compound	symmetry	theory	calculated smallest direct gap [eV]
ZrPCl	P3m1	LDA	1.754